{"compound": "Ge3Si7", "space_group": "No. 160", "method": "MACE-MPA-0 (machine-learned potential)", "bulk modulus [GPa]": 83}